DFT results

With GGA-PBEsol, we obtain for tetragonal Hf2Sb (I4/mmm) a basal-plane resistivity scaling figure of merit (ρ0λ) of 17.19 10⁻¹⁶ Ω m² and a ρ × λ parallel to the c axis of 9.235 10⁻¹⁶ Ω m².